We ran r²SCAN+rVV10 on C11H14BrNO3S (P-1) and found that its hole effective mass along a direction 9° from [01−1] is 2.7 m_0, its hole effective mass along a direction 20° from [111] is 12 m_0 and its hole effective mass along a direction 31° from [1−10] is 22 m_0.
When HfAgIn2 (P4/mmm) is calculated with DFT (r2SCAN), the absorptive part of the interband relative permittivity at 0.5 eV is 22, the absorptive part of the interband relative permittivity at 0.75 eV is 23, the absorptive part of the interband relative permittivity at 1 eV is 28, the absorptive part of the interband relative permittivity at 1.25 eV is 27, the absorptive part of the interband relative permittivity at 1.5 eV is 26 and the absorptive part of the interband relative permittivity at 2 eV is 29.
When Y3Mg2Au4 (Amm2) is calculated with DFT (r2SCAN), the lightness (L*) is 82, the a* is -4, the CIELAB b* is 5 and the colour coordinate C* (CIELAB) is 6.
We ran DFT (r2SCAN) on Ti3Mo2In (P4/mmm) and found that its absorptive part of the interband relative permittivity at 3 eV is 19 and its absorptive part of the interband relative permittivity at 5 eV is 12.